{"compound": "Zn₀.₆₇Mg₀.₃₃O (wurtzite), Ca content 4.17% of cation sites", "system": "stress-free, one quasi-random Zn30Mg16Ca2O48 cell, single domain", "method": "r²SCAN", "remark": "not checked against measurements", "elastic modulus C11 [GPa]": 200, "elastic modulus C12 [GPa]": 117, "elastic modulus C13 [GPa]": 104, "elastic modulus C33 [GPa]": 179, "elastic modulus C44 [GPa]": 43}